indium gallium arsenide (In5Ga3As8) (space group Pm, #6); WC (remark: doubtful: it includes the strain energy of another functional's geometry); energy measured from that of the Pmm2 ordering with an unlike-pair fraction of 38%: 3.364 meV per atom